First-principles data

non-crystalline Te$_{51}$Ge$_{26}$Si$_{23}$ | r2SCAN+rVV10 (remark: a learned potential made the glass; its conductivities tend to be high) | Cahill-Pohl minimum thermal conductivity at 300 K 0.30 W/mK | high-temperature minimum thermal conductivity (Cahill model) 0.31 W/mK | longitudinal sound velocity v$_{l}$ 2.64 km/s | transverse elastic wave velocity 1.47 km/s
non-crystalline SiO$_{2}$–Al$_{2}$O$_{3}$–La$_{2}$O$_{3}$–SrO (61.7 mol% SiO$_{2}$, 13 mol% Al$_{2}$O$_{3}$, 10.5 mol% La$_{2}$O$_{3}$, 14.8 mol% SrO) | r2SCAN+rVV10 (remark: a learned potential made the glass) | density 3.63 g/cc
amorphous Fe67B26P7 | r2SCAN (remark: a learned potential made the glass) | harmonic specific heat at 500 K 0.546 J g⁻¹ K⁻¹ | harmonic specific heat at 600 K 0.558 J g⁻¹ K⁻¹
non-crystalline Se$_{41}$Ge$_{31}$As$_{28}$ | r2SCAN+rVV10 (remark: a learned potential made the glass; this method failed its lab check; its conductivities tend to be low) | κ$_{AF}$(300 K) 0.173 W/mK | thermal diffusivity at 300 K 0.122 mm²/s
non-crystalline C$_{16}$H$_{39}$Si$_{45}$ (2.186 g/cc) | r2SCAN+rVV10 (remark: a learned potential made the glass; the alloy has partly unmixed; this method failed its lab check; its conductivities tend to be low) | κ$_{AF}$(100 K) 0.355 W/mK | κ$_{AF}$(150 K) 0.460 W/mK | κ$_{AF}$(200 K) 0.521 W/mK | κ$_{AF}$(250 K) 0.558 W/mK | κ$_{AF}$(400 K) 0.611 W/mK | κ$_{AF}$(500 K) 0.626 W/mK
non-crystalline Si$_{0.85}$Al$_{0.15}$O$_{0.77}$N$_{0.77}$ | r2SCAN+rVV10 (remark: a learned potential made the glass; this method failed its lab check; its conductivities tend to be low) | κ$_{AF}$(600 K) 1.50 W/mK
non-crystalline La$_{2}$O$_{3}$-Al$_{2}$O$_{3}$ (molar ratio 88:12) | r2SCAN+rVV10 (remark: a learned potential made the glass) | harmonic specific heat at 100 K 0.179 J g⁻¹ K⁻¹ | harmonic specific heat at 150 K 0.250 J g⁻¹ K⁻¹ | harmonic specific heat at 200 K 0.297 J g⁻¹ K⁻¹ | harmonic specific heat at 250 K 0.328 J g⁻¹ K⁻¹ | harmonic specific heat at 300 K 0.350 J g⁻¹ K⁻¹ | harmonic specific heat at 400 K 0.375 J g⁻¹ K⁻¹
non-crystalline La$_{2}$O$_{3}$–ZrO$_{2}$–Y$_{2}$O$_{3}$–Ta$_{2}$O$_{5}$ (23.7 mol% La$_{2}$O$_{3}$, 47.3 mol% ZrO$_{2}$, 15.3 mol% Y$_{2}$O$_{3}$, 13.7 mol% Ta$_{2}$O$_{5}$) | r2SCAN+rVV10 (remark: a learned potential made the glass) | density 6.21 g/cc